Task: estimate the r2SCAN+rVV10 result for a vacuum-separated Hf0.5Zr0.5O2 (011) slab containing 8 cation planes and constructed from the non-centrosymmetric orthorhombic structure (space group Pca2_1) (polar axis c, Hf and Zr in alternate planes, with 2 H2O taken up on each face and 1 × (H⁺ taken off on the positive face and H⁺ added on the negative face) per 37 Å² cell) (remark: not checked against measurements).
Answer: tensile surface stress along the 5.25 Å in-plane lattice vector (compression negative) -0.60 N/m, surface stress ⊥ 5.25 Å cell edge (+ tensile, − compressive) 1.37 N/m and shear surface stress along the 5.25 Å cell edge (absolute value) 0.13 N/m

Task: estimate the r2SCAN+rVV10 result for an unsupported (110) nanosheet comprising 8 cationic layers of m-HfO2 (P21/c) (with 3 × (O replaced by NH) on each face per 38 Å² cell) (remark: not checked against measurements).
Answer: tensile surface stress along the 5.25 Å in-plane lattice vector (compression negative) -3.04 N/m, surface stress ⊥ 5.25 Å cell edge (+ tensile, − compressive) 2.08 N/m and shear surface stress along the 5.25 Å cell edge (absolute value) 0.29 N/m